Simulation summary

wurtz-kesterite ZnAg2SiS4, Si on the Zn site (SiZn) by r²SCAN with HSE06 band edges (remark: further charges may be stable) => transition level above valence band (+2/0) 1.44 eV, transition level below conduction band (+2/0) 1.52 eV
pyrite-type PtP2 (Pa-3), Ge on P's site by r²SCAN with HSE06 band edges => transition level above valence band (0/-1) 0.01 eV, transition level below conduction band (0/-1) 1.67 eV
tetragonal iron trialuminide (FeAl3) (P42/mnm), Fe vacancy defect (VFe) by r²SCAN with HSE06 band edges => transition level above valence band (0/-1) 0.35 eV, transition level below conduction band (0/-1) 0.31 eV
orthorhombic Ga2InN3 (Cmc21), N on the Ga site (NGa) by HSE06 => transition level above valence band (+2/+1) 1.31 eV, transition level below conduction band (+2/+1) 0.85 eV, transition level above valence band (+1/0) 1.98 eV, transition level below conduction band (+1/0) 0.18 eV
rhombohedral In2Zn3Se6 (R3), Zn vacancy defect (VZn) by r²SCAN+rVV10 with HSE06 band edges => transition level above valence band (0/-1) 0.82 eV, transition level below conduction band (0/-1) 1.06 eV, transition level above valence band (-1/-2) 1.30 eV, transition level below conduction band (-1/-2) 0.58 eV
monoclinic lanthanum orthoantimonate (LaSbO4) (P21/c), Zr substituting for La (ZrLa) by r²SCAN with HSE06 band edges (remark: further charges may be stable) => transition level above valence band (+1/-1) 3.77 eV, transition level below conduction band (+1/-1) 1.19 eV
CuAlBr4 (P-42c), Tm on Cu's site by HSE06 (remark: 4f levels left out) => transition level above valence band (+2/+1) 1.73 eV, transition level below conduction band (+2/+1) 2.26 eV, transition level above valence band (+1/0) 1.89 eV, transition level below conduction band (+1/0) 2.10 eV, transition level above valence band (0/-2) 3.62 eV, transition level below conduction band (0/-2) 0.36 eV
monoclinic Pr2(HPO3)3·H2O (P21/c), C substituting for O (CO), crystallographic site 4e, x/a = 0.34, y/b = 0.12, z/c = 0.8 by r²SCAN with HSE06 band edges (remark: 4f levels left out) => transition level above valence band (+1/0) 3.09 eV, transition level below conduction band (+1/0) 4.34 eV, transition level above valence band (0/-2) 4.62 eV, transition level below conduction band (0/-2) 2.81 eV